First-principles data

With DFT (PBEsol), we obtain for Ag₃PdAu₂Sn₈ (Pm) a volume per atom of 23.0 Å3/atom.
With DFT-LDA, we obtain for FeTlO₃ (R3̄) (remark: not the ground state) a DOS within ~0.4 eV of E_F of 0.469 states/eV per atom, a spin polarization ratio near the Fermi energy of -16.00 % and a maximum site-projected spin moment of 1.882 μB.